DFT results

| Compound | Symmetry | Method | Absorption of a small sphere in water (400 to 700 nm) [μm²/μm³] | Absorption of a small sphere in water (700 to 1350 nm) [μm²/μm³] |
|---|---|---|---|---|
| AlAu4Ca2Zn3 | P-4m2 | r2SCAN meta-GGA | 23 | 2.8 |
| AsAuEu | P63/mmc | r2SCAN meta-GGA | 11 | 4.6 |
| Al2Co3Mg | P4/mmm | r2SCAN meta-GGA | 23 | 6.2 |
| AlCrPt6 | P4/mmm | r2SCAN meta-GGA | 11 | 4.3 |
| Pd3Sc2Zn4 | C2/m | r2SCAN meta-GGA | 17 | 4.7 |
| Ag6Al5Mg | Cmmm | r2SCAN meta-GGA | 13 | 2.4 |
| SbSe2 | R-3m | r2SCAN+rVV10 | 5.2 | 5.8 |
| Y2NiB10 | Pbam | r2SCAN meta-GGA | 16 | 8.9 |
| Ga2Pt9Sb | P4/mmm | r2SCAN meta-GGA | 8.4 | 2.0 |
| CLa2Sb2Y2 | I4/mmm | r2SCAN+rVV10 | 14 | 11 |
| Au3Ga4PtSr2 | P-4m2 | r2SCAN meta-GGA | 25 | 4.2 |
| AuMgSr | P-62m | r2SCAN meta-GGA | 32 | 5.7 |
| AgBa2In4Sn3 | P-4m2 | r2SCAN meta-GGA | 14 | 4.9 |
| As4Pd2Rh2Sr3 | P-3m1 | r2SCAN meta-GGA | 26 | 8.6 |
| In2O7Rh2 | Fd-3m | r2SCAN meta-GGA | 2.9 | 5.8 |
| CrPdZr2 | P4/mmm | r2SCAN meta-GGA | 15 | 4.8 |